At the PET-OMat-S+D3(BJ) (machine-learned potential) level, Ba2SrCaSe4 in Cmmm shows a mean atomic volume of 32.3 Å³/atom. At the PET-MAD-S 1.6+D3(BJ) (machine-learned potential) level, monoclinic Nb<sub>3</sub>Ta<sub>3</sub>As<sub>3</sub>Sb<sub>2</sub>P in C2 shows a mean atomic volume of 18.2 Å³/atom. At the r²SCAN level, hexagonal AgF<sub>2</sub>H in P6<sub>3</sub>/mmc shows a mean atomic volume of 14.0 Å³/atom. At the r2SCAN+rVV10 level, Ag2Cu3Al2 in C2/m shows a mean atomic volume of 13.8 Å³/atom.